- monoclinic ZrO2, Hf–vacancy pair moving on the Zr sublattice, path: the lowest for long-range travel along one line, charge -4: PBEsol (remark: not checked against measurements) activation energy for migration 2.73 eV
- CoSi2 (Fm-3m, No. 225), vacancy-mediated migration of Ti, substitutional on the Co site, paired with V_Co: optB86b-vdW on r2SCAN geometries (remark: not checked against measurements; an upper bound; activation energies built on it missed their lab check) barrier to long-range 3D migration 2.43 eV, highest saddle-point energy for solute jumps, relative to the most stable solute–vacancy pair 1.73 eV
- face-centered cubic Au, Ti–vacancy pair moving on the Au sublattice, path: the lowest for long-range travel: RPBE activation energy for migration 1.11 eV
- Ti2N (P42/mnm), Si migration by the vacancy mechanism, on Ti's site, paired with a vacancy of Ti: r2SCAN (remark: not checked against measurements; activation energies built on it missed their lab check) barrier to long-range 3D migration 2.26 eV, highest saddle-point energy for solute jumps, relative to the most stable solute–vacancy pair 2.18 eV
- Al vacancy on Al/Nb-terminated D022 Al3Nb(112), bulk-terminated surface: r2SCAN (remark: this method missed its lab check on pure metals' adatoms; its lowest form is Nb vacancy plus Nb on Al's site; uses lower magnetic states in which it wasn't relaxed) diffusion barrier Em along [11-1] 1.73 eV, E_f + Em, diffusion ∥ [11-1], stoichiometric, 300 °C 3.26 eV, migration barrier along [11-1] relative to the lowest metastable state on the path 1.27 eV, migration energy perpendicular to [11-1] 1.29 eV, total activation energy of diffusion (E_form + E_mig), direction perpendicular to [11-1], stoichiometric crystal at 300 °C 2.81 eV, barrier height for diffusion across [11-1] (lowest metastable state on the path taken as zero) 0.83 eV
- Ta (Im-3m, No. 229), Mn_i migration: r2SCAN (remark: not checked against measurements; a lower path may be missing; activation energies built on it missed their lab check) barrier to long-range 3D migration 0.28 eV
- ZrN (Fm-3m), Ti migration by the interstitial mechanism: r2SCAN (remark: not checked against measurements) barrier to long-range 3D migration 0.69 eV, formation energy of the highest transition state for Ti migration, referenced to bulk Ti 8.95 eV
- zincite (ZnO), Li–vacancy pair moving on the Zn sublattice, path: the lowest for long-range travel within one plane, charge -3: r2SCAN (remark: the pair may not be bound; a loosely converged saddle; not checked against measurements) activation energy for migration 1.05 eV